DFT results

r²SCAN+rVV10 predicts that a freestanding ZrO2 membrane with (100) faces and 6 cation layers, derived from the monoclinic P21/c polymorph (NH-for-O exchange at a coverage of 2 per 28 Å² on each surface) (remark: not checked against measurements) has a mean metal–ligand bond distance ⟨d⟩ in metal layer 1 numbered from the surface and averaged over the two faces of 2.127 angstrom, a mean metal–ligand bond distance ⟨d⟩ in metal layer 2 numbered from the surface and averaged over the two faces of 2.149 angstrom and a mean metal–ligand bond distance ⟨d⟩ in metal layer 3 numbered from the surface and averaged over the two faces of 2.145 angstrom.
r²SCAN+rVV10 predicts that a free-standing (001) film of 6 cation layers cut from polar orthorhombic (Pca21) HfO2 (polar axis c, with 3 H2O taken up on each face and 1 × (H⁺ taken off on the positive face and H⁺ added on the negative face) per 26 Å² cell) (remark: not checked against measurements) has an average nearest-neighbour bond length in cation plane 1 starting from the polarisation's positive face of 2.127 angstrom, an average nearest-neighbour bond length in cation plane 2 starting from the polarisation's positive face of 2.133 angstrom, an average nearest-neighbour bond length in cation plane 3 starting from the polarisation's positive face of 2.132 angstrom, an average nearest-neighbour bond length in cation plane 4 starting from the polarisation's positive face of 2.131 angstrom, an average nearest-neighbour bond length in cation plane 5 starting from the polarisation's positive face of 2.132 angstrom and an average nearest-neighbour bond length in cation plane 6 starting from the polarisation's positive face of 2.126 angstrom.
r²SCAN+rVV10 predicts that a slab model of the antipolar orthorhombic Pbca Hf0.5Zr0.5O2 (100) surface (free-standing, 6 cation layers) (indexing basis (a, b, c) = (10.0, 5.2, 5.1) Å, interleaved Hf and Zr planes, 1×2 surface mesh, both faces bare) (remark: not checked against measurements) has a mean metal–ligand bond distance ⟨d⟩ in metal layer 1 numbered from the surface and averaged over the two faces of 2.080 angstrom, a mean metal–ligand bond distance ⟨d⟩ in metal layer 2 numbered from the surface and averaged over the two faces of 2.137 angstrom and a mean metal–ligand bond distance ⟨d⟩ in metal layer 3 numbered from the surface and averaged over the two faces of 2.143 angstrom.